DFT results

Within r²SCAN, an O atom (bonded to 1 In, 1 Ga and 1 Zn; 3.33 Å from the defect) at an O vacancy (charge 0; the missing O was bonded to 1 In, 2 Ga and 1 Zn; nearest metals Ga at 1.6 Å, In at 1.7 Å, Ga at 2.1 Å, Zn at 2.5 Å and Zn at 3.6 Å) in amorphous In-Ga-Zn oxide (In:Ga:Zn = 1:2:1) (remark: such values missed their lab check; a learned potential made the glass) is found to have a ¹⁷O quadrupolar coupling constant C_Q of 4.61 MHz and an EFG tensor asymmetry of 0.44.